Computed values

According to DFT-r2SCAN, substitutional nitrogen (N_O) with additional hydrogen near the a-HfO2/a-In3GaZn2O8 heterointerface (distance from interface 1 into the amorphous In3GaZn2O8: 6.4 Å) (remark: one site in one model; the passivant doesn't stay bonded at the defect; this method missed its lab check) has a O-H bond length (charge state +4) of 0.972 Å, a harmonic O-H stretch wavenumber (charge state +4) of 3639 cm-1, an anharmonic O-H stretch wavenumber (charge state +4) of 3438 cm-1, a harmonic O-D stretch wavenumber (charge state +4) of 2649 cm-1 and an anharmonic O-D stretch wavenumber (charge state +4) of 2543 cm-1. According to DFT-r2SCAN, H-decorated O vacancy near the interface of amorphous SiO2 on amorphous InGaZnO4 (distance from interface 1 into the amorphous InGaZnO4: 6.4 Å) (remark: one site in one model; the passivant doesn't stay bonded at the defect; this method missed its lab check) has a O-H bond length (charge state +3) of 1.013 Å, a harmonic O-H stretch wavenumber (charge state +3) of 2765 cm-1, a harmonic O-D stretch wavenumber (charge state +3) of 2013 cm-1 and an anharmonic O-D stretch wavenumber (charge state +3) of 1732 cm-1. According to DFT-r2SCAN, V_O with 2 added H near the a-Al2O3/a-In3GaZn2O8 interface (distance from interface 1 into the amorphous Al2O3: 0.4 Å) (remark: one site in one model; the passivant doesn't stay bonded at the defect; this method missed its lab check) has a O-H bond length (charge state +4) of 0.984 Å, a harmonic O-H stretch wavenumber (charge state +4) of 3355 cm-1, an anharmonic O-H stretch wavenumber (charge state +4) of 3071 cm-1, a harmonic O-D stretch wavenumber (charge state +4) of 2442 cm-1 and an anharmonic O-D stretch wavenumber (charge state +4) of 2293 cm-1. According to DFT-r2SCAN, H-decorated O vacancy near the interface of amorphous HfO2 on amorphous InGaZn4O7 (distance from interface 1 into the amorphous HfO2: 1.0 Å) (remark: one site in one model; the passivant doesn't stay bonded at the defect; its depth differs with its charge; this method missed its lab check) has a O-H bond length (charge state +3) of 0.986 Å, a harmonic O-H stretch wavenumber (charge state +3) of 3308 cm-1, an anharmonic O-H stretch wavenumber (charge state +3) of 3011 cm-1, a harmonic O-D stretch wavenumber (charge state +3) of 2408 cm-1 and an anharmonic O-D stretch wavenumber (charge state +3) of 2252 cm-1.